[HSE06 hybrid DFT] TaY3O7 (P-1), Cl incorporated on the O sublattice (site 1 of 7), 1 in 28: substitution energy E_sub = 3.64 eV
[r2SCAN meta-GGA] Si5C (P2/m), O substituting for C, 1 in 4: substitution energy E_sub = -1.60 eV
[r2SCAN meta-GGA] Tl2PtCl4Br2 (I4/mmm), Sb substituting for Pt, 1 in 4: substitution energy E_sub = -0.64 eV
[GGA-PBEsol] wurtzite cadmium selenide (P63mc), Si incorporated on the Se sublattice, 1 in 18: substitution energy E_sub = 3.81 eV
[TM] Pt5Se6Te4 (P-3m1), Ga incorporated on the Pt sublattice (next to 3 Se and 3 Te), 1 in 20 (remark: doubtful: it includes the strain energy of another functional's geometry): substitution energy E_sub = -0.18 eV
[PET-MAD-S 1.6 (machine-learned potential)] In2SbBi (P-4m2), Al incorporated on the In sublattice, 1 in 16: substitution energy E_sub = 0.13 eV
[r2SCAN meta-GGA] TiNbWAl9 (Cm), Hf substituting for Nb, 1 in 5: substitution energy E_sub = 0.33 eV
[rev-vdW-DF2] Pt5S4Se3Te3 (P1), As incorporated on the S sublattice (site 4 of 4), 1 in 8 (remark: doubtful: it includes the strain energy of another functional's geometry): substitution energy E_sub = 0.45 eV
[GGA-PBEsol] Fe2RuBa3O9 (P-3m1), Re incorporated on the Fe sublattice, 1 in 4: substitution energy E_sub = -2.50 eV
[HSE06 hybrid DFT] GaIn3As2Sb2 (Amm2), Cd incorporated on the In sublattice (site 2 of 2), 1 in 12 (remark: doubtful: it includes the strain energy of another functional's geometry): substitution energy E_sub = 0.85 eV
[TM] MgCd3Zn2Se6 (Cm), S substituting for Se (site 4 of 6), 1 in 18 (remark: doubtful: it includes the strain energy of another functional's geometry): substitution energy E_sub = -0.32 eV
[vdW-DF3-opt2] Ga4NP2As (Cm), C substituting for N, 1 in 4 (remark: doubtful: it includes the strain energy of another functional's geometry): substitution energy E_sub = 1.84 eV
[r²SCAN+SOC] VCo3 (Pm-3m), Pt substituting for V, 1 in 8: substitution energy E_sub = 2.16 eV
[r²SCAN+rVV10] Ge3Si (P3m1), P incorporated on the Si sublattice (site 1 of 4), 1 in 12 (remark: doubtful: it includes the strain energy of another functional's geometry): substitution energy E_sub = 0.46 eV
[PET-MAD-S 1.6 (machine-learned potential)] Ag2Zn5Al (I4/mmm), Li substituting for Zn (next to 4 Ag, 2 Al and 6 Zn), 1 in 20: substitution energy E_sub = -0.62 eV
[PET-MAD-S 1.6 (machine-learned potential)] TaMo2TiSi4 (Pmm2), W incorporated on the Mo sublattice (next to 2 Mo, 6 Si and 4 Ta), 1 in 8: substitution energy E_sub = 0.40 eV
[GGA-PBEsol] NiPt3Ca2Ge4 (C222), Sn incorporated on the Ge sublattice (site 2 of 3), 1 in 12: substitution energy E_sub = 0.25 eV
[r2SCAN meta-GGA] Co7Ti4Ge6 (Im-3m), In incorporated on the Ge sublattice, 1 in 12: substitution energy E_sub = 1.41 eV
[HSE06 hybrid DFT] ZnCu2Zr2 (P4/mbm), Li incorporated on the Zn sublattice, 1 in 6: substitution energy E_sub = 1.11 eV
[HSE06 hybrid DFT] CuAu-ordered copper indium sulfide, Pt incorporated on the Cu sublattice, 1 in 8 (remark: doubtful: it includes the strain energy of another functional's geometry): substitution energy E_sub = 2.27 eV
[r²SCAN+D3(BJ)-ATM] LaHfNO2 (I212121), P substituting for N, 1 in 6 (remark: doubtful: it includes the strain energy of another functional's geometry): substitution energy E_sub = 2.68 eV
[GGA-PBEsol] C15b Ni4LaMg, Zn incorporated on the Mg sublattice, 1 in 4: substitution energy E_sub = 0.08 eV
[MS-PBEl] MgFe2 (Fd-3m), Pb substituting for Mg, 1 in 8 (remark: doubtful: it includes the strain energy of another functional's geometry): substitution energy E_sub = 0.11 eV
[BEEF-vdW] Bi3AsS6 (Cmc21), Te incorporated on the S sublattice (next to 1 As and 3 Bi), 1 in 24 (remark: doubtful: it includes the strain energy of another functional's geometry): substitution energy E_sub = 0.32 eV